Computed values

SiO₂ on the {0001} faces of 4H-SiC, Si atom (bonded to 4 C at 1.79 to 1.90 Å; bonded to the added C; 5.8 Å into the 4H-SiC from the interface at the Si face (0001) of 4H-SiC) at interstitial C (charge 0; spin moment 2 μB; 6.8 Å into the 4H-SiC from the interface at the Si face (0001) of 4H-SiC) in a stack / PBEsol ΔSCF on HSE06 geometries (remark: atoms' shifts narrowly missed their lab check; one small model of the interface; the frozen core made Si's shifts 12% too large in test molecules) / initial-state term of the Si 2p XPS chemical shift, measured from the mean peak position within the 4H-SiC of the defect-free model: -0.19 eV / core-hole relaxation contribution to the Si 2p chemical shift vs. the defect-free 4H-SiC interior average: -0.06 eV
SiO₂ with an underlying Si₃N₄ layer, Si atom (bonded to 3 N at 1.60 to 1.68 Å; 2.1 Å from the defect's centre; 6.6 Å into the amorphous Si3N4 from the interface) at an N vacancy (charge 0; spin moment 1 μB; 6.2 Å into the amorphous Si3N4 from the interface) in a stack / PBEsol ΔSCF on HSE06 geometries (remark: atoms' shifts narrowly missed their lab check; one small model of the interface; the frozen core made Si's shifts 12% too large in test molecules) / Si 2p chemical shift due to initial-state effects, relative to the same atom in the defect-free system: -0.39 eV / final-state contribution to the Si 2p core-level shift relative to the same atom without the defect: -0.13 eV
(001)Si/Si₂N₂O structure, Si atom (bonded to 1 H at 1.47 Å, 1 O at 1.66 Å and 2 N at 1.70 to 1.71 Å; 2.1 Å from the defect's centre; 3.5 Å into the amorphous Si2N2O from the interface) at an N vacancy (charge 0; spin moment 1 μB; 2.7 Å into the amorphous Si2N2O from the interface) in a stack / PBEsol ΔSCF on HSE06 geometries (remark: atoms' shifts narrowly missed their lab check; one small model of the interface; atoms move off their sites; the frozen core made Si's shifts 12% too large in test molecules) / Si 2p chemical shift due to initial-state effects, relative to the same atom in the defect-free system: 0.06 eV / final-state contribution to the Si 2p core-level shift relative to the same atom without the defect: -0.03 eV